First-principles data

| crystal | space group | system | method | remark | result |
|---|---|---|---|---|---|
| LaIrP | P213 | - | r²SCAN | - | quadrupole coupling size (Ir) 634 MHz; highest NQR line (Ir) 317 MHz |
| RbAg₂F₄ | C2/c, monoclinic | - | r2SCAN shifted to the HSE06 gap | - | direct absorption at 589 nm 34 per μm |
| LiCuVO4 | Imma | at 300 K | r²SCAN | - | four phonon percent of heat carrying phonons scattering 12 |
| Ni₃AuN | Cmmm, orthorhombic | 197Au Mössbauer effect | r²SCAN | - | quadrupole splitting (Au) 0.09 mm/s; field gradient Vzz (Au) 0.84 ×10²¹ V/m²; field gradient's asymmetry (Au) 0.22 |
| Na₃AuTe₂ | R3̄c, rhombohedral | - | r2SCAN+rVV10 | - | quadrupole coupling size (Au) 669 MHz; highest NQR line (Au) 335 MHz |
| brownmillerite-type Sr₂MnGaO₅ | - | - | r²SCAN | - | Neel temperature 147 K; mean field temperature 228 K; Curie Weiss temperature -224 K; magnon bandwidth 33 meV; fastest magnon speed 14 km/s |
| AgZnFeF6 | P-31c | - | r2SCAN with spin–orbit coupling | - | orbital moments (spins along [1 0 0.01], Fe) 0.012 μB; orbital moments (spins along [−0.05 0 1], Fe) 0.013 μB |
| Gd₂Si₂O₇ (gadolinium pyrosilicate) | P2₁/c, monoclinic | neutral silicon vacancy, Wyckoff 4e, x = 0.21, y = 0.58, z = 0.39, silicon-rich growth conditions | r²SCAN | - | unrelaxed formation energy 14.91 eV; change of net moment 2 μB |
| alpha-alumina | R3̄c, rhombohedral | ruthenium replacing aluminum, at the chemical potential limit most favorable to the defect | r2SCAN with HSE06 band edges | further charges may be stable | formation energy with Fermi level in mid gap 1.55 eV |
| Ag₂CuPTe₄ | I4̄, tetragonal | - | GW (G0W0@HSE06) | - | calculated band gap 0.69 eV |
| LaIrO₃ | Pnma, orthorhombic | - | r²SCAN | - | quadrupole coupling size (Ir) 122 MHz; highest NQR line (Ir) 63.0 MHz |
| amorphous Mo63B27Zr10 | - | - | r²SCAN | a learned potential made the glass; the density missed its lab check | mean coordination by solid-angle shells 11.897; mean bond length by solid-angle shells 2.727 Å |
| YAu3F12 | R-3c | - | r²SCAN | - | field gradient Vzz (Au) -20.7 ×10²¹ V/m²; field gradient's asymmetry (Au) 0.14; quadrupole coupling size (Au) 274 MHz; highest NQR line (Au) 137 MHz |
| film of monoclinic ZnSiO₃ (100) on InSe (0001) (P6₃/mmc) | - | - | r2SCAN+rVV10 | - | work of separation 0.38 J/m² |
| corundum-type indium oxide | R3̄c, rhombohedral | indium vacancy | HSE | further charges may be stable | transition level above valence band (-1/-2) 1.91 eV; transition level below conduction band (-1/-2) 0.83 eV; transition level above valence band (-2/-3) 1.91 eV; transition level below conduction band (-2/-3) 0.83 eV |
| KTP-type potassium germanyl phosphate | - | chlorine replacing oxygen, Wyckoff 4a (0.23, 0.55, 0.69), at the chemical potential limit that most favors the defect | r2SCAN with HSE06 band edges | further charges may be stable | formation energy with Fermi level in mid gap 1.22 eV |
| Sr₂RhTaO₆ | I4/m, tetragonal | tungsten replacing tantalum | r2SCAN with HSE06 band edges | - | transition level above valence band (+1/0) 2.33 eV; transition level below conduction band (+1/0) 0.69 eV; transition level above valence band (0/-1) 2.70 eV; transition level below conduction band (0/-1) 0.32 eV |
| Ni₂FeSe₆ | C2/m, monoclinic | - | r2SCAN+rVV10 | - | largest spin moment within a sphere 1.63 μB |
| 2H-tin disulfide | - | nitrogen replacing sulfur, at the chemical potential limit most favorable to the defect | r2SCAN+rVV10 with HSE06 band edges | - | formation energy with Fermi level in mid gap 3.20 eV |
| BaRuOF₄ | Pbcm, orthorhombic | - | r2SCAN shifted to the HSE06 gap | - | direct absorption at 589 nm 21 per μm |
| ThCr₄Al₈ | I4/mmm, tetragonal | - | r2SCAN with spin–orbit coupling | - | orbital moments (spins along c, Cr) -0.002 μB; orbital moments (spins along a, Cr) -0.014 μB |
| Rb2AuAs | Cmcm | 197Au Mössbauer spectrum | r2SCAN+rVV10 | - | quadrupole splitting (Au) -5.51 mm/s; field gradient Vzz (Au) -51.9 ×10²¹ V/m²; field gradient's asymmetry (Au) 0.05 |
| AsSeI | P2₁/c, monoclinic | - | HSE06 with spin–orbit coupling | - | undoped conductivity over relaxation time (best conducting, 900 K) 6.9e-05 ×10¹⁸ per Ω m s; undoped conductivity over relaxation time (second, 900 K) 4.4e-05 ×10¹⁸ per Ω m s; undoped conductivity over relaxation time (third, 900 K) 1.8e-05 ×10¹⁸ per Ω m s |
| BaIn₂O₄ | P2₁/c, monoclinic | - | r2SCAN with spin–orbit coupling | - | undoped conductivity over relaxation time (900 K) 9e-05 ×10¹⁸ per Ω m s |
| Ni₃PdSi₄ | P2₁/m, monoclinic | neutral palladium vacancy, Pd-rich | r²SCAN | ends as Ni on Pd's site beside a vacancy of Ni | change of net moment 0.0 μB |
| BaInGeF | P4/nmm | holes | HSE06 with spin–orbit coupling | - | Seebeck coefficient at 300 K (doping 1e+18 per cm³) -3 μV/K; Seebeck coefficient at 300 K (doping 1e+19 per cm³) -2 μV/K; Seebeck coefficient at 300 K (doping 1e+20 per cm³) 2 μV/K |
| β-aluminum titanate | - | cobalt replacing titanium, at the chemical potential limit most favorable to the defect | r2SCAN with HSE06 band edges | - | formation energy with Fermi level at valence band top (charge +3) -0.39 eV |
| single-layer BiOI in contact with Ti (0001) | - | - | r2SCAN+rVV10 with HSE06 band edges | this method failed a lab check: a barrier's change between two contacts, against spectra | electron barrier -0.721 eV |
| Hf₂NiPtCu₂Al₂ | P4̄m2, tetragonal | - | r²SCAN | - | field gradient Vzz (Hf) -4.79 ×10²¹ V/m²; quadrupole coupling size (Hf) 390 MHz; highest NQR line (Hf) 76.2 MHz |
| Mn₄Ni₅Zn | P4/mmm, tetragonal | - | r2SCAN with spin–orbit coupling | - | magnetic anisotropy constant -0.034 MJ/m³; magnetic anisotropy energy -0.0029 meV per magnetic atom |
| CoPtTe4 | C2/m | - | r2SCAN+rVV10 | - | field gradient Vzz (Pt) 7.12 ×10²¹ V/m²; field gradient's asymmetry (Pt) 0.14 |
| CsNdHgSe3 | Cmcm | - | r2SCAN+rVV10 | - | field gradient Vzz (Hg) -18.9 ×10²¹ V/m²; field gradient's asymmetry (Hg) 0.27 |